First-principles data

α-cristobalite SiO2(101) with a single-silanol density of 4.9 nm⁻², band of the O-H stretch of hydrogen-bonded OH bonded to Si (the lower in wavenumber of 2 such; one mode per cell) at the reacting site after the step O-H* + SiMe3(NEt2) → O-SiMe2(NEt2)* + CH4, 1.6 nm² cell / PBEsol (remark: such values missed their lab check in r2SCAN+rVV10; the product may have lower forms) / harmonic wavenumber 2012 cm-1